reaction of [Fe(C3H4N2)(H2O)5]²⁺ with C3H4N2 in water to give [Fe(C3H4N2)2(H2O)4]²⁺ and H2O, ligand, in any protonation state: pyrazole / ωB97M-V/SMD//B3LYP-D4 with no outer waters (remark: this method missed its lab check; the method's mean absolute error on like measurements is 9.3 log units) / lg K for complex formation at 25 °C: -0.5 / standard-state reaction Gibbs free energy (25 °C): 2.8 kJ/mol
clean Al(111), reaction F* + H* → HF (ligand's removal by adsorbed hydrogen; following HF → F* + H*), 1.10 nm² cell / transition-state theory on r2SCAN+rVV10 (remark: not checked against measurements) / log10 of k in 1/s for the activated step at a temperature of 100 °C: -4.6 / log10 of k in 1/s for the activated step at a temperature of 200 °C: -0.9 / log10 of k in 1/s for the activated step at a temperature of 300 °C: 1.5 / log10 of k in 1/s for the activated step at a temperature of 400 °C: 3.2
monoclinic gallium sesquioxide, nearest-neighbor Ca(Ga)–Fe(Ga) pair, charge -1, spin 5/2, on the Ga site with 6 O at a mean 2.00 Å and the Ga site with 6 O at a mean 2.00 Å, about C1 symmetry, nucleus: Fe with 6 O at 1.88 to 2.13 Å, part of the defect and with the most spin / PBEsol on HSE06 geometries (remark: transition-metal guests' couplings missed their lab check; the orbital term is left out, and may be large) / ⁵⁷Fe isotropic HFC constant: -16.4 MHz / iron-57 axial hyperfine constant (A∥ − A_iso)/2: 0.13 MHz
GeSe in the amorphous state, reaction Ge-Ge + H2 → Ge-H + H-Ge of one molecule with one Ge-Ge bond, at one 2.7 Å bond picked for a low transition state, with the attacked Ge bonded to 3 Se and 1 Ge, and the leaving Ge to 2 Se and 2 Ge at angles of 101°, 113° and 127° to the bond / r2SCAN+rVV10 (remark: not checked against measurements; a learned potential made the glass; other bonds change too) / energy of the molecular precursor state relative to the gas-phase molecule plus the empty glass: 0.45 eV
Br atom transfer from adsorbed MoOBr2 to the Si-terminated Mo5Si3(110) surface, leaving MoOBr* / optB88-vdW//rev-vdW-DF2 (remark: this method puts whole depositions too far uphill) / ΔE_rxn (species adsorbed separately): -0.16 eV
CuAu-ordered GaAlAs2 (P-4m2), interstitial Fe, an ordered alloy, with the pure elements as reservoirs / rev-vdW-DF2 with HSE06 band edges (remark: a lower state may be missing; not checked against measurements) / defect formation enthalpy with the Fermi energy at midgap: 2.45 eV / most stable charge state with the Fermi level at midgap: 0.00 e
Ga segregated at the Σ3 (112)[1-10] symmetric tilt grain boundary in fcc Cu, one solute atom per 0.63 nm² / PBEsol (remark: the same calculation in r2SCAN missed its lab check) / segregation energy at the preferred site with respect to the substitutional position in bulk Cu (negative = exothermic): -0.08 eV
amorphous In-Ga-Zn-O (In:Ga:Zn = 2:1:1), O atom (neighbours Ga at 1.83 Å (which has 4 O), In at 2.10 Å (2 O), In at 2.12 Å (6 O); 3.21 Å from the defect) at an O vacancy holding one H (charge 0; as H on metal; the missing O was bonded to 1 In, 1 Ga and 1 Zn; nearest metals Ga at 1.7 Å, Zn at 1.9 Å, In at 2.5 Å, In at 3.7 Å and In at 3.9 Å) / HSE06 on r2SCAN geometries (remark: a learned potential made the glass; it may ionize in a larger cell; this form is never the stable one in HSE06) / s-channel spin population in the atom's projector augmented-wave sphere: 0.006 electrons / p component of the local spin magnetization in the PAW sphere: 0.040 electrons
clean W(110), Ga atom (bonded to 3 C, and to 3 W of the surface) of intact adsorbed GaEt3, coverage 0.88 per nm² / RPBE ΔSCF on r2SCAN+rVV10 geometries (remark: not checked against measurements; at best metastable, as a reacted form is lower) / ΔBE(Ga 2p3/2) + Φ(adsorbate-free surface), relative to Ga coordinated to 3 C in gaseous GaEt3: -1.97 eV
rearranged form of amorphous SiO2 with F, one impact of a neutral 50 eV Ar atom, incident along the normal, on a line that passes 0.81 Å from F at the top and 1.47 Å from Si 1.3 Å below the top, slab at 0 K, depths below the host's highest atom, negative above it / r2SCAN molecular dynamics (remark: the total energy wasn't well conserved; one trajectory, not a mean; a learned potential made the glass) / kinetic energy of the substrate at t = 0.8 fs: 0.00 eV / kinetic energy of the substrate at t = 5 fs: 0.00 eV / kinetic energy of the substrate at t = 9.2 fs: 0.03 eV / kinetic energy of the substrate at t = 13.6 fs: 1.61 eV / kinetic energy of the substrate at t = 16.6 fs: 7.24 eV / kinetic energy of the substrate at t = 18.9 fs: 12.44 eV
monoclinic HfO2 (P21/c), La on Hf's site next to Nb on Hf's site, charge +2, spin 1, about C1 symmetry, nucleus: La with 7 O at 2.31 to 2.43 Å, part of the defect, 4.3 Å from the atom with the most spin / PBEsol on HSE06 geometries (remark: the isotropic part lacks core polarization) / isotropic HFCC for lanthanum-139: 52.5 MHz / ¹³⁹La dipolar hyperfine term A_dip (A∥ = A_iso + 2A_dip): 20.3 MHz
amorphous In-Ga-Zn-O (In:Ga:Zn = 1:1:2), In atom (bonded to 5 O and 1 H; to 6 O without the defect; 2.02 Å from the defect) at an O vacancy holding two H (charge +2; as one H on metal and a hydroxyl; the missing O was bonded to 2 In and 2 Zn; nearest metals Zn at 1.9 Å, In at 2.2 Å, In at 2.5 Å, Zn at 2.6 Å and Ga at 3.3 Å) / r2SCAN (remark: such values missed their lab check, which had only other elements; a learned potential made the glass) / ¹¹⁵In quadrupolar coupling constant C_Q: 225 MHz / electric-field-gradient (EFG) asymmetry η: 0.82